Simulation summary

Crystal & System & Theory & Remark & Result \\
\hline
polar orthorhombic (Pca21) HfO2 with Sb on 18.8% of the cation sites and compensating vacancies on 4.69% of the O sites & stress-free, one quasi-random Hf26Sb6O61 cell, uniform polarization reversal with the polar and spacer layers swapping roles & LDA & not checked against measurements & energy difference between the reversed and initial states at fixed dopant positions 41.8 meV per formula unit; spontaneous polarisation along c, taken as half the switched charge 37.4 μC/cm2 \\
Mg-substituted polar orthorhombic HfO$_{2}$ with Mg on 3.12% of cation sites and 1.56% of the O sites vacant to compensate it & (111) film at +3% biaxial strain, one quasi-random Hf31MgO63 cell, uniform polarization reversal with the polar and spacer layers swapping roles & r2SCAN+rVV10 & not checked against measurements & energy difference between the reversed and initial states at fixed dopant positions 8.7 meV per formula unit; spontaneous polarisation along c, taken as half the switched charge 41.6 μC/cm2; spontaneous polarization in the film thickness direction 23.4 μC/cm2 \\
ZrO$_{2}$:(Sc,Nb) in the polar Pca2₁ phase, on 3.12% and 3.12% of cation sites respectively & stress-free, one quasi-random Zr30ScNbO64 cell, uniform polarization reversal with the polar and spacer layers swapping roles & LDA & not checked against measurements & energy difference between the reversed and initial states at fixed dopant positions -0.2 meV per formula unit; spontaneous polarisation along c, taken as half the switched charge 56.6 μC/cm2 \\
polar orthorhombic ZrO$_{2}$ with Sn substituting for 12.5% of the cations & stress-free, one quasi-random Zr28Sn4O64 cell, uniform polarization reversal with the polar and spacer layers swapping roles & r²SCAN & not checked against measurements & energy difference between the reversed and initial states at fixed dopant positions -0.6 meV per formula unit; spontaneous polarisation along c, taken as half the switched charge 42.9 μC/cm2 \\
polar orthorhombic (Pca21) ZrO2 with Ga on 3.12% of the cation sites and F on 1.56% of the anion sites & stress-free, one quasi-random Zr31GaO63F cell, uniform polarization reversal with the polar and spacer layers swapping roles & r²SCAN & not checked against measurements & energy difference between the reversed and initial states at fixed dopant positions 15.2 meV per formula unit; spontaneous polarisation along c, taken as half the switched charge 47.8 μC/cm2 \\
polar Pca2₁ phase of HfO$_{2}$ with 3.12 cat.% Y and F on 1.56% of anion sites & stress-free, one quasi-random Hf31YO63F cell, uniform polarization reversal with the polar and spacer layers swapping roles & r²SCAN & not checked against measurements & energy difference between the reversed and initial states at fixed dopant positions 15.7 meV per formula unit; spontaneous polarisation along c, taken as half the switched charge 50.7 μC/cm2 \\
polar orthorhombic Hf$_{0.5}$Zr$_{0.5}$O$_{2}$ with Ti substituting for 3.12% of the cations & stress-free, one quasi-random Zr16Hf15TiO64 cell, uniform polarization reversal with the polar and spacer layers swapping roles & r²SCAN & not checked against measurements & energy difference between the reversed and initial states at fixed dopant positions 0.4 meV per formula unit; spontaneous polarisation along c, taken as half the switched charge 51.4 μC/cm2 \\
HfO$_{2}$:(La,Ta) in the polar Pca2₁ phase, on 3.12% and 3.12% of cation sites respectively & stress-free, one quasi-random Hf30LaTaO64 cell, uniform polarization reversal with the polar and spacer layers swapping roles & r2SCAN+rVV10 & not checked against measurements & energy difference between the reversed and initial states at fixed dopant positions 0.2 meV per formula unit; spontaneous polarisation along c, taken as half the switched charge 53.2 μC/cm2 \\